Computed values

Calculations on Na3BeAlSi2O8 (P21212, no. 18) with r²SCAN yield a centroid of the Na-projected phonon DOS of 202 1/cm, a centroid of the Be-projected phonon DOS of 662 1/cm, a centroid of the Al-projected phonon DOS of 492 1/cm, a centroid of the Si-projected phonon DOS of 598 1/cm and a centroid of the O-projected phonon DOS of 504 1/cm.

Calculations on LaYO2(CN2) (P3m1, no. 156) with r²SCAN yield a centroid of the La-projected phonon DOS of 151 1/cm, a centroid of the Y-projected phonon DOS of 179 1/cm, a centroid of the C-projected phonon DOS of 845 1/cm, a centroid of the O-projected phonon DOS of 397 1/cm and a centroid of the N-projected phonon DOS of 539 1/cm.

Calculations on HfFe6Ge6 (P6/mmm) with r²SCAN yield a centroid of the Hf-projected phonon DOS of 111 1/cm, a centroid of the Fe-projected phonon DOS of 220 1/cm and a centroid of the Ge-projected phonon DOS of 170 1/cm.

Calculations on CaMgPt (Pnma, no. 62) with r²SCAN yield a centroid of the Ca-projected phonon DOS of 166 1/cm, a centroid of the Mg-projected phonon DOS of 231 1/cm and a centroid of the Pt-projected phonon DOS of 77 1/cm.

Calculations on CuRhF6 (R-3, no. 148) with r²SCAN yield a centroid of the Cu-projected phonon DOS of 243 1/cm, a centroid of the Rh-projected phonon DOS of 267 1/cm and a centroid of the F-projected phonon DOS of 326 1/cm.

With r²SCAN, we obtain for SrAlSi (P-6m2, no. 187) a centroid of the Sr-projected phonon DOS of 110 1/cm, a centroid of the Al-projected phonon DOS of 242 1/cm and a centroid of the Si-projected phonon DOS of 244 1/cm.

Calculations on TiSi2-type TiGe2 with r²SCAN yield a centroid of the Ti-projected phonon DOS of 236 1/cm and a centroid of the Ge-projected phonon DOS of 160 1/cm.

Calculations on ZnMnTeO6 (P-31c) with r2SCAN+U yield a centroid of the Zn-projected phonon DOS of 140 1/cm, a centroid of the Mn-projected phonon DOS of 356 1/cm, a centroid of the Te-projected phonon DOS of 252 1/cm and a centroid of the O-projected phonon DOS of 486 1/cm.

Calculations on CuAl5Se8 (C2, no. 5) with r²SCAN yield a centroid of the Cu-projected phonon DOS of 117 1/cm, a centroid of the Al-projected phonon DOS of 307 1/cm and a centroid of the Se-projected phonon DOS of 150 1/cm.

With r²SCAN, we obtain for SrTi2O5 (Cmcm, no. 63) a centroid of the Sr-projected phonon DOS of 139 1/cm, a centroid of the Ti-projected phonon DOS of 289 1/cm and a centroid of the O-projected phonon DOS of 421 1/cm.

Calculations on Ca3AlN3 (Cmce) with r²SCAN yield a centroid of the Ca-projected phonon DOS of 213 1/cm, a centroid of the Al-projected phonon DOS of 423 1/cm and a centroid of the N-projected phonon DOS of 426 1/cm.

Calculations on Cu(IO3)2·2H2O (P21/c, no. 14) with r2SCAN+rVV10 yield a centroid of the Cu-projected phonon DOS of 197 1/cm, a centroid of the H-projected phonon DOS of 1652 1/cm, a centroid of the I-projected phonon DOS of 197 1/cm and a centroid of the O-projected phonon DOS of 418 1/cm.

Calculations on t-Fe3B (I-4, no. 82) with r²SCAN yield a centroid of the Fe-projected phonon DOS of 225 1/cm and a centroid of the B-projected phonon DOS of 468 1/cm.

With r2SCAN+rVV10, we obtain for InAlSeS2 (Cmc21) a centroid of the In-projected phonon DOS of 115 1/cm, a centroid of the Al-projected phonon DOS of 320 1/cm, a centroid of the Se-projected phonon DOS of 146 1/cm and a centroid of the S-projected phonon DOS of 245 1/cm.

With r²SCAN, we obtain for Tb3CuSnS7 (P63, no. 173) a centroid of the Tb-projected phonon DOS of 97 1/cm, a centroid of the Cu-projected phonon DOS of 139 1/cm, a centroid of the Sn-projected phonon DOS of 150 1/cm and a centroid of the S-projected phonon DOS of 245 1/cm.

With r2SCAN+U, we obtain for Ba2CoF6 (Cmce, no. 64) a centroid of the Ba-projected phonon DOS of 108 1/cm, a centroid of the Co-projected phonon DOS of 219 1/cm and a centroid of the F-projected phonon DOS of 241 1/cm.

With r²SCAN, we obtain for BaTeO4 (P21/c, no. 14) a centroid of the Ba-projected phonon DOS of 97 1/cm, a centroid of the Te-projected phonon DOS of 248 1/cm and a centroid of the O-projected phonon DOS of 437 1/cm.

Calculations on HfO2 (Pmn21, no. 31) with r²SCAN yield a centroid of the Hf-projected phonon DOS of 164 1/cm and a centroid of the O-projected phonon DOS of 468 1/cm.

With r²SCAN, we obtain for EuPdP (P63/mmc, no. 194) a centroid of the Eu-projected phonon DOS of 89 1/cm, a centroid of the Pd-projected phonon DOS of 122 1/cm and a centroid of the P-projected phonon DOS of 241 1/cm.

Calculations on SbO(AsO4) (P212121, no. 19) with r²SCAN yield a centroid of the Sb-projected phonon DOS of 242 1/cm, a centroid of the As-projected phonon DOS of 333 1/cm and a centroid of the O-projected phonon DOS of 482 1/cm.

With r2SCAN+U+rVV10, we obtain for Rb2MnCl4 (I4/mmm, no. 139) a centroid of the Rb-projected phonon DOS of 68 1/cm, a centroid of the Mn-projected phonon DOS of 158 1/cm and a centroid of the Cl-projected phonon DOS of 140 1/cm.

With r2SCAN+rVV10, we obtain for chalcopyrite ZnGeSb2 a mean phonon frequency of 144 1/cm, a Debye temperature ΘD based on the mean phonon frequency ⟨ω⟩ of 277 K, a largest gap in the vibrational density of states (VDOS) of 10 1/cm, a ZPVE of 26.8 meV atom⁻¹ and a cv at 298 K of 0.249 J g⁻¹ K⁻¹.

Calculations on 1T-HfTe2 (P-3m1, no. 164) with r2SCAN+rVV10 yield a centroid of the Hf-projected phonon DOS of 93 1/cm and a centroid of the Te-projected phonon DOS of 111 1/cm.

Calculations on Cs2HPO4·2H2O (P21/c, no. 14) with r²SCAN yield a centroid of the Cs-projected phonon DOS of 59 1/cm, a centroid of the H-projected phonon DOS of 1681 1/cm, a centroid of the P-projected phonon DOS of 617 1/cm and a centroid of the O-projected phonon DOS of 424 1/cm.